Relaxed structures from a DFT study of Cd on Zn's site at the perfect screw dislocation in ZnTe (F-43m)

They can include metastable forms and reference structures, such as a clean host or a free molecule. Learned potentials proposed many of the starting structures, and made any amorphous part.

The defect in the dipole's cell (CdTe288Zn287, charge -2), relaxed in r2SCAN:
576
Lattice="22.9788 -21.1906 2.1604 22.2197 21.1906 -2.162 0 0 17.2967" pbc="T T T"
Zn 32.439 11.06 -0.976
Te 14.879 10.114 -0.926
Te 17.381 13.616 -0.782
Zn 29.944 7.549 -0.69
Te 29.932 10.201 -0.743
Zn 17.388 10.974 -0.739
Zn 27.396 14.587 -0.653
Te 19.938 6.574 -0.564
Te 22.415 10.13 -0.605
Zn 24.911 11.034 -0.609
Te 24.901 13.687 -0.584
Zn 19.871 14.513 -0.615
Te 27.45 6.652 -0.523
Zn 22.431 7.48 -0.505
Te 19.85 17.158 -0.493
Zn 19.975 3.925 -0.352
Zn 22.328 18.072 -0.413
Te 25.007 3.091 -0.252
Zn 27.492 4.002 -0.304
Te 22.238 20.713 -0.123
Te 22.648 -0.47 0.081
Zn 17.668 0.381 0.072
Zn 25.122 0.453 0.094
Te 15.219 -0.548 0.165
Te 30.116 -0.41 0.241
Zn 22.715 -3.113 0.342
Zn 32.591 0.52 0.325
Te 6.104 3.154 0.336
Te 27.735 -3.95 0.435
Zn 30.239 -3.05 0.548
Zn 38.746 3.888 0.535
Zn 15.233 -3.167 0.569
Zn 8.554 4.105 0.632
Te 32.811 -7.475 0.824
Te 8.593 6.727 0.755
Te 35.3 -3.933 0.868
Te 36.257 3.067 0.852
Zn 12.741 -6.664 0.983
Zn 35.316 -6.578 1.017
Te 12.742 -4.03 0.982
Te 11.109 10.158 0.997
Zn 11.125 7.51 1.115
Zn 33.706 7.514 1.081
Te 33.703 10.167 1.149
Zn 13.617 11.03 1.195
Te 10.217 -7.477 1.276
Zn 37.814 -3.15 1.408
Te 13.695 2.953 1.418
Te 16.161 6.547 1.432
Te 18.651 10.09 1.446
Zn 28.674 11.075 1.438
Zn 16.118 14.49 1.365
Zn 7.661 -3.081 1.549
Te 31.203 6.681 1.458
Te 26.176 10.174 1.55
Zn 21.146 10.992 1.547
Te 21.139 13.642 1.549
Te 28.67 13.73 1.485
Zn 16.181 3.882 1.644
Zn 18.662 7.44 1.568
Zn 26.192 7.521 1.634
Zn 23.63 14.547 1.588
Te 5.152 -3.947 1.661
Zn 31.235 4.033 1.664
Te 23.698 6.615 1.673
Te 23.603 17.198 1.727
Te 37.825 -0.56 1.842
Te 21.258 3.051 1.851
Te 28.749 3.122 1.876
Zn 23.741 3.967 1.882
Te 7.426 -0.41 1.966
Zn 40.246 0.367 2.057
Zn 2.47 0.463 2.063
Zn 13.83 0.324 2.225
Zn 21.391 0.415 2.212
Te 18.926 -0.508 2.26
Te 26.379 -0.431 2.296
Zn 28.856 0.49 2.344
Zn 24.07 -17.216 2.447
Zn 9.69 0.699 2.441
Te 21.603 -18.147 2.464
Te 23.978 -3.987 2.526
Zn 18.971 -3.151 2.544
Zn 4.83 4.038 2.512
Te 24.055 -14.571 2.637
Zn 26.468 -3.072 2.564
Te 34.03 -0.342 2.648
Te 40.068 2.991 2.614
Zn 19.028 -13.748 2.727
Zn 26.536 -13.65 2.692
Te 26.54 -11.006 2.746
Zn 21.516 -10.191 2.729
Te 21.513 -7.543 2.697
Zn 24.001 -6.632 2.675
Te 16.494 -4.061 2.722
Te 19.028 -11.095 2.815
Te 29.035 -7.455 2.789
Zn 16.5 -6.701 2.837
Te 31.53 -3.921 2.759
Te 9.868 3.26 2.824
Te 16.541 -14.637 2.879
Zn 29.034 -10.096 2.871
Zn 31.545 -6.566 2.944
Zn 34.032 -2.972 2.959
Zn 14.002 -10.207 3.059
Te 14.001 -7.56 3.11
Te 36.579 -7.515 3.227
Zn 11.501 -3.083 3.175
Zn 34.958 3.994 3.16
Te 34.975 6.636 3.2
Te 12.392 6.591 3.335
Zn 32.44 11.059 3.35
Te 11.648 -0.489 3.443
Te 14.878 10.113 3.397
Zn 8.958 -6.573 3.481
Zn 12.443 3.938 3.464
Zn 14.904 7.461 3.549
Te 17.385 13.607 3.546
Te 39.09 -4.071 3.585
Te 8.97 -3.912 3.642
Zn 29.945 7.549 3.636
Te 29.932 10.201 3.582
Zn 17.389 10.967 3.587
Te 22.415 10.13 3.719
Zn 24.91 11.034 3.716
Te 24.901 13.687 3.74
Zn 19.873 14.509 3.71
Zn 27.396 14.587 3.672
Zn 41.56 -3.155 3.841
Te 32.487 3.136 3.83
Te 19.938 6.573 3.76
Te 27.45 6.653 3.801
Zn 22.431 7.48 3.819
Te 19.855 17.152 3.834
Zn 3.867 -3.082 3.861
Te 17.491 3.008 3.874
Zn 22.331 18.069 3.912
Zn 36.385 0.393 3.969
Zn 19.975 3.925 3.972
Zn 27.494 4.004 4.018
Te 25.008 3.092 4.071
Te 41.52 -0.523 4.178
Te 3.733 -0.434 4.186
Zn 43.966 0.411 4.239
Zn 6.166 0.54 4.182
Te 22.25 20.711 4.208
Te 22.647 -0.47 4.406
Zn 17.668 0.381 4.396
Zn 25.12 0.454 4.42
Te 15.219 -0.548 4.489
Te 25.348 -18.093 4.584
Te 30.134 -0.405 4.555
Zn 20.315 -17.274 4.67
Te 20.232 -4.028 4.717
Zn 22.715 -3.113 4.666
Zn 32.611 0.525 4.652
Te 6.104 3.155 4.66
Zn 22.782 -13.707 4.814
Te 27.74 -3.947 4.758
Zn 38.728 3.852 4.848
Te 20.301 -14.622 4.862
Te 27.809 -14.514 4.855
Te 22.782 -11.058 4.885
Zn 25.27 -10.144 4.901
Te 25.268 -7.499 4.85
Zn 20.25 -6.674 4.859
Zn 27.762 -6.588 4.924
Zn 15.233 -3.167 4.893
Zn 30.244 -3.045 4.87
Zn 17.763 -10.224 4.997
Te 17.762 -7.576 4.988
Zn 8.553 4.105 4.956
Zn 15.275 -13.751 5.089
Zn 30.294 -13.602 5.053
Te 30.304 -10.967 5.057
Te 32.811 -7.475 5.147
Te 36.263 2.938 5.137
Te 8.592 6.727 5.079
Te 15.265 -11.095 5.189
Te 35.304 -3.942 5.193
Zn 32.822 -10.121 5.276
Zn 12.741 -6.664 5.308
Zn 35.317 -6.583 5.341
Te 12.742 -4.03 5.306
Te 11.108 10.158 5.321
Zn 11.124 7.51 5.439
Zn 33.706 7.515 5.416
Te 33.703 10.167 5.475
Zn 13.617 11.028 5.519
Te 10.217 -7.478 5.6
Zn 37.815 -3.158 5.712
Te 13.694 2.953 5.742
Zn 16.117 14.494 5.684
Te 16.161 6.546 5.756
Te 31.202 6.681 5.785
Te 18.652 10.086 5.772
Zn 28.674 11.074 5.763
Te 28.669 13.729 5.809
Zn 7.661 -3.081 5.874
Zn 18.663 7.437 5.893
Te 26.175 10.174 5.874
Zn 21.147 10.99 5.872
Te 21.141 13.639 5.874
Zn 23.631 14.546 5.913
Te 5.152 -3.946 5.985
Zn 16.181 3.882 5.968
Zn 31.234 4.033 5.992
Te 23.698 6.616 5.998
Zn 26.192 7.522 5.959
Te 37.803 -0.56 6.073
Te 23.605 17.196 6.053
Te 21.257 3.052 6.175
Te 28.749 3.122 6.199
Zn 23.742 3.968 6.205
Te 7.426 -0.41 6.289
Zn 40.227 0.365 6.369
Zn 2.478 0.463 6.389
Zn 13.829 0.323 6.55
Zn 21.39 0.416 6.537
Te 18.926 -0.508 6.585
Te 26.387 -0.43 6.617
Zn 28.868 0.489 6.66
Te 21.61 -18.146 6.791
Zn 24.075 -17.214 6.774
Te 23.98 -3.987 6.849
Zn 9.69 0.699 6.765
Zn 4.832 4.038 6.837
Zn 18.971 -3.15 6.868
Zn 26.47 -3.072 6.886
Te 40.059 2.987 6.938
Te 24.057 -14.569 6.962
Zn 26.538 -13.649 7.017
Te 21.512 -7.546 7.022
Zn 24.001 -6.633 6.998
Te 16.494 -4.061 7.047
Te 34.036 -0.351 6.962
Zn 19.017 -13.761 7.051
Te 19.024 -11.105 7.14
Te 26.541 -11.005 7.071
Zn 21.512 -10.195 7.052
Te 29.035 -7.456 7.112
Te 31.531 -3.923 7.082
Te 9.868 3.26 7.148
Te 16.531 -14.664 7.203
Zn 29.034 -10.096 7.195
Zn 16.5 -6.701 7.162
Zn 31.545 -6.567 7.267
Zn 34.035 -2.978 7.282
Zn 14.002 -10.207 7.386
Te 14 -7.56 7.435
Zn 11.501 -3.083 7.5
Zn 34.979 3.955 7.45
Te 34.978 6.609 7.518
Te 36.58 -7.518 7.551
Te 12.392 6.59 7.659
Te 14.879 10.111 7.721
Zn 32.439 11.058 7.676
Zn 8.957 -6.573 7.805
Te 11.648 -0.489 7.767
Zn 12.442 3.938 7.788
Te 39.089 -4.066 7.897
Zn 14.904 7.46 7.873
Te 29.932 10.2 7.907
Zn 17.389 10.967 7.91
Te 17.385 13.607 7.865
Te 8.97 -3.912 7.966
Zn 29.944 7.547 7.962
Te 22.415 10.13 8.045
Zn 24.91 11.034 8.041
Zn 19.873 14.509 8.033
Zn 27.395 14.587 7.997
Te 19.937 6.574 8.086
Te 27.449 6.652 8.126
Zn 22.431 7.48 8.144
Te 24.9 13.686 8.066
Zn 41.56 -3.156 8.161
Zn 3.869 -3.083 8.186
Zn 36.407 0.403 8.216
Te 17.491 3.008 8.199
Te 32.494 3.131 8.152
Te 19.855 17.152 8.155
Zn 22.332 18.069 8.236
Zn 19.975 3.926 8.298
Zn 27.493 4.002 8.341
Te 25.007 3.091 8.395
Te 41.513 -0.523 8.489
Te 3.738 -0.435 8.512
Zn 6.17 0.54 8.508
Te 22.25 20.71 8.527
Zn 43.961 0.409 8.559
Te 22.649 -0.47 8.729
Zn 17.667 0.381 8.721
Zn 25.123 0.453 8.739
Te 15.219 -0.548 8.814
Te 25.35 -18.093 8.91
Te 30.137 -0.408 8.876
Zn 20.308 -17.28 8.994
Te 20.233 -4.029 9.041
Zn 22.715 -3.113 8.989
Zn 32.616 0.52 8.954
Te 6.105 3.154 8.985
Zn 22.778 -13.709 9.137
Te 27.74 -3.948 9.081
Te 20.297 -14.627 9.186
Te 27.809 -14.514 9.18
Te 22.78 -11.06 9.209
Zn 25.269 -10.146 9.225
Te 25.267 -7.5 9.174
Zn 20.249 -6.675 9.182
Zn 27.761 -6.59 9.247
Zn 15.233 -3.167 9.218
Zn 30.244 -3.048 9.192
Zn 38.722 3.851 9.173
Zn 17.761 -10.227 9.321
Te 17.761 -7.579 9.312
Zn 8.554 4.104 9.281
Zn 15.27 -13.76 9.41
Zn 30.295 -13.603 9.377
Te 30.304 -10.967 9.381
Te 8.593 6.726 9.403
Te 15.264 -11.103 9.512
Te 32.811 -7.477 9.471
Te 35.304 -3.946 9.517
Te 36.264 2.927 9.461
Zn 32.822 -10.122 9.6
Zn 12.74 -6.664 9.633
Te 12.741 -4.03 9.63
Te 11.108 10.156 9.644
Zn 35.317 -6.587 9.666
Zn 33.709 7.504 9.73
Zn 11.125 7.509 9.764
Te 33.703 10.159 9.797
Zn 13.618 11.025 9.843
Te 10.217 -7.479 9.925
Zn 37.815 -3.16 10.026
Zn 16.118 14.489 10.005
Te 13.695 2.953 10.066
Te 16.161 6.547 10.081
Te 31.203 6.674 10.109
Te 18.65 10.091 10.099
Zn 28.673 11.073 10.088
Te 28.669 13.729 10.134
Zn 7.661 -3.08 10.198
Zn 18.662 7.441 10.218
Te 26.175 10.173 10.199
Zn 21.146 10.992 10.197
Te 21.138 13.641 10.2
Zn 23.629 14.546 10.238
Te 5.152 -3.947 10.311
Te 37.804 -0.559 10.338
Zn 16.181 3.883 10.293
Zn 31.234 4.025 10.312
Te 23.698 6.615 10.322
Zn 26.191 7.52 10.283
Te 23.602 17.197 10.379
Te 21.258 3.051 10.5
Te 28.748 3.12 10.523
Zn 23.742 3.967 10.53
Te 7.426 -0.41 10.616
Zn 40.225 0.364 10.684
Zn 2.478 0.463 10.712
Te 18.927 -0.508 10.908
Te 26.382 -0.432 10.939
Zn 13.83 0.324 10.874
Zn 21.392 0.415 10.861
Zn 28.861 0.487 10.974
Te 21.606 -18.148 11.114
Zn 24.071 -17.216 11.097
Zn 9.69 0.699 11.091
Te 23.978 -3.989 11.173
Zn 18.971 -3.151 11.192
Zn 26.468 -3.074 11.208
Zn 4.831 4.037 11.161
Te 24.054 -14.571 11.286
Zn 26.536 -13.65 11.341
Te 21.511 -7.547 11.346
Zn 24 -6.634 11.322
Te 34.023 -0.353 11.281
Te 40.055 2.985 11.262
Zn 19.015 -13.763 11.375
Te 26.539 -11.007 11.394
Zn 21.51 -10.197 11.376
Te 29.034 -7.457 11.436
Te 16.494 -4.062 11.371
Te 31.529 -3.925 11.405
Te 16.53 -14.665 11.527
Te 19.023 -11.106 11.464
Zn 29.033 -10.098 11.519
Zn 16.499 -6.702 11.486
Te 9.868 3.26 11.473
Zn 31.544 -6.57 11.591
Zn 34.035 -2.983 11.606
Zn 14.001 -10.211 11.708
Te 14 -7.563 11.758
Zn 11.501 -3.083 11.824
Zn 34.977 3.961 11.762
Te 34.975 6.614 11.843
Te 36.58 -7.521 11.875
Te 12.392 6.591 11.984
Te 14.878 10.114 12.047
Zn 32.439 11.059 11.994
Zn 8.957 -6.572 12.129
Te 11.648 -0.489 12.092
Zn 12.443 3.938 12.113
Te 39.09 -4.072 12.209
Zn 14.905 7.462 12.199
Te 29.932 10.198 12.23
Zn 17.386 10.976 12.237
Te 17.378 13.618 12.196
Te 8.97 -3.912 12.29
Zn 29.944 7.545 12.284
Zn 27.395 14.587 12.32
Te 19.937 6.574 12.409
Te 27.449 6.65 12.45
Te 22.415 10.13 12.368
Zn 24.91 11.034 12.365
Te 24.9 13.686 12.389
Zn 19.87 14.512 12.359
Zn 41.56 -3.157 12.482
Zn 3.866 -3.082 12.511
Zn 36.411 0.425 12.463
Te 17.491 3.008 12.523
Te 32.491 3.134 12.48
Zn 22.431 7.48 12.468
Te 19.848 17.156 12.482
Zn 19.975 3.926 12.621
Zn 22.326 18.07 12.561
Te 25.008 3.09 12.72
Zn 27.494 4.001 12.667
Te 41.519 -0.524 12.801
Te 3.734 -0.435 12.839
Zn 6.166 0.539 12.833
Zn 43.965 0.409 12.878
Te 22.24 20.711 12.855
Zn 17.668 0.381 13.045
Te 15.22 -0.548 13.137
Te 22.649 -0.471 13.054
Zn 25.124 0.452 13.066
Te 25.348 -18.093 13.234
Te 30.114 -0.413 13.197
Zn 32.578 0.523 13.243
Zn 20.304 -17.282 13.317
Zn 22.715 -3.114 13.314
Te 6.104 3.154 13.309
Te 20.232 -4.029 13.365
Te 27.734 -3.951 13.406
Te 20.295 -14.628 13.51
Te 27.808 -14.516 13.504
Zn 22.776 -13.711 13.461
Te 22.778 -11.061 13.533
Zn 25.267 -10.147 13.549
Te 25.265 -7.502 13.498
Zn 20.249 -6.675 13.506
Zn 15.233 -3.167 13.541
Zn 30.237 -3.055 13.514
Zn 38.717 3.853 13.496
Zn 17.76 -10.227 13.644
Te 17.761 -7.579 13.635
Zn 27.759 -6.593 13.571
Zn 8.554 4.105 13.605
Zn 15.269 -13.759 13.732
Zn 30.294 -13.605 13.701
Te 30.302 -10.97 13.705
Te 8.593 6.727 13.728
Te 15.264 -11.102 13.836
Te 32.807 -7.482 13.795
Te 35.302 -3.955 13.84
Te 36.258 2.929 13.78
Zn 32.821 -10.126 13.924
Zn 12.74 -6.665 13.955
Zn 35.314 -6.595 13.989
Te 12.742 -4.03 13.954
Zn 33.703 7.519 14.048
Te 11.109 10.159 13.97
Zn 11.125 7.511 14.088
Te 33.702 10.17 14.119
Te 10.217 -7.478 14.247
Zn 13.618 11.03 14.169
Zn 37.819 -3.179 14.339
Zn 16.111 14.511 14.337
Te 13.695 2.953 14.39
Te 16.161 6.547 14.405
Te 31.203 6.675 14.433
Te 18.651 10.091 14.42
Zn 28.674 11.074 14.41
Zn 7.661 -3.081 14.523
Zn 18.662 7.441 14.541
Te 26.176 10.173 14.523
Zn 21.146 10.993 14.521
Te 21.138 13.642 14.523
Te 28.67 13.729 14.457
Te 5.152 -3.947 14.635
Te 37.811 -0.579 14.572
Zn 16.181 3.883 14.617
Zn 31.235 4.026 14.644
Te 23.698 6.615 14.646
Zn 26.192 7.521 14.607
Zn 23.629 14.547 14.562
Te 23.602 17.197 14.701
Te 21.258 3.051 14.823
Te 7.426 -0.41 14.94
Te 28.749 3.12 14.851
Zn 23.742 3.967 14.854
Zn 40.218 0.361 14.987
Zn 2.471 0.462 15.038
Te 18.927 -0.508 15.232
Zn 13.83 0.324 15.198
Zn 21.392 0.415 15.185
Te 26.383 -0.432 15.266
Zn 28.864 0.488 15.312
Te 21.604 -18.148 15.438
Zn 24.07 -17.217 15.422
Zn 9.689 0.699 15.416
Te 23.978 -3.989 15.498
Zn 18.971 -3.151 15.516
Zn 26.468 -3.074 15.535
Zn 4.831 4.037 15.485
Te 24.054 -14.572 15.609
Zn 24 -6.634 15.647
Te 33.901 -0.39 15.565
Te 40.047 2.984 15.587
Zn 19.015 -13.762 15.699
Zn 26.535 -13.653 15.665
Te 26.537 -11.009 15.719
Zn 21.51 -10.197 15.701
Te 21.511 -7.547 15.67
Te 16.494 -4.061 15.694
Te 31.509 -3.943 15.73
Te 19.023 -11.106 15.788
Zn 29.031 -10.103 15.843
Te 29.027 -7.464 15.761
Zn 16.5 -6.701 15.809
Te 9.868 3.26 15.797
Te 16.528 -14.664 15.851
Zn 31.537 -6.583 15.916
Zn 34.009 -3.009 15.917
Zn 14.001 -10.207 16.03
Te 14 -7.56 16.082
Zn 11.501 -3.083 16.147
Zn 34.972 3.986 16.081
Te 36.579 -7.515 16.202
Te 34.973 6.636 16.159
Te 12.392 6.591 16.308
Te 11.648 -0.489 16.415
Zn 12.443 3.938 16.437
Zn 8.958 -6.573 16.452
Zn 14.905 7.462 16.522
Te 39.074 -4.045 16.553
Te 8.971 -3.913 16.614
Zn 41.553 -3.152 16.81
Zn 3.866 -3.082 16.834
Te 17.491 3.008 16.846
Te 32.501 3.13 16.806
Cd 36.375 0.437 16.864
Te 41.488 -0.517 17.13
Te 3.733 -0.435 17.161
Zn 43.943 0.409 17.204
Zn 6.166 0.539 17.157
Te 25.348 -18.093 17.557
Zn 20.3 -17.283 17.642
Te 20.233 -4.028 17.689
Te 20.296 -14.628 17.833
Te 27.809 -14.515 17.828
Zn 22.777 -13.711 17.785
Te 25.265 -7.501 17.823
Zn 20.25 -6.673 17.83
Te 22.779 -11.061 17.857
Zn 25.268 -10.147 17.873
Zn 27.759 -6.591 17.897
Zn 30.295 -13.603 18.025
Te 30.304 -10.967 18.03
Zn 17.762 -10.223 17.967
Te 17.762 -7.576 17.959
Zn 15.271 -13.752 18.055
Te 15.265 -11.095 18.159
Zn 32.823 -10.121 18.249
